[r2SCAN meta-GGA] AgPt2RhSc4 [R-3m, #166]: V_zz at the Rh nucleus = 1.43 ×10²¹ V/m², rhodium electric field gradient (EFG) asymmetry parameter = 0.00, V_zz at the Ag nucleus = -0.69 ×10²¹ V/m², silver electric field gradient (EFG) asymmetry parameter = 0.00
[r2SCAN meta-GGA] CoRh [P4/mmm, #123]: magnetisation μ_0M = 1.39 T, spin polarisation P(E_F) = -54 %
[r2SCAN meta-GGA] AsP2Sc3 [P-3m1, #164]: average interband ε₂ between 800 and 2500 nm = 8.0
[r2SCAN meta-GGA] GaSbTi [P4/nmm, #129]: electronic density of states N(E_F) with SO coupling = 0.70 per eV per atom
[r2SCAN meta-GGA] Ga5PtV6 [Immm, #71]: volume per atom = 14.3 A^3/atom
[r2SCAN+rVV10] LaScSe3 [Pnma, #62]: shortest Sc–Se bond length = 2.62 Å, shortest La–Se bond length = 3.10 Å
[r2SCAN meta-GGA] BaHS2Sc [P4/mmm, #123]: V_zz at the Ba nucleus = -0.96 ×10²¹ V/m², barium electric field gradient (EFG) asymmetry parameter = 0.00, absolute value of the nuclear quadrupole coupling constant of barium = 5.47 MHz, highest nuclear quadrupole resonance frequency of barium = 2.74 MHz, V_zz at the Sc nucleus = 1.48 ×10²¹ V/m², scandium electric field gradient (EFG) asymmetry parameter = 0.00
[r2SCAN meta-GGA] Ga4PdSr2Zn3 [P-4m2, #115]: average Bader volume of Sr = 19.0 Å^3, average Bader volume of Pd = 22.9 Å^3, average Bader volume of Zn = 19.1 Å^3, average Bader volume of Ga = 20.8 Å^3
[r2SCAN meta-GGA] Au4HfIn [C2/m, #12]: lightness in the CIE L*a*b* color space = 82, CIE 1976 a* coordinate = 0.00, CIELAB b* = 3, chroma in the CIE L*a*b* colour space = 3
[r2SCAN meta-GGA] AmCuOTe [P4/nmm, #129]: lightness in the CIE L*a*b* color space = 57, CIE 1976 a* coordinate = -3, CIELAB b* = -11, chroma in the CIE L*a*b* colour space = 11
[r2SCAN meta-GGA] Al2La3Y [Pmc2_1, #26]: lightness in the CIE L*a*b* color space = 82, CIE 1976 a* coordinate = 1, CIELAB b* = 0.00, chroma in the CIE L*a*b* colour space = 1
[HSE06 hybrid DFT] FeNi2O4 [Fd-3m, #227]: calculated energy gap for one spin direction = 5.04 eV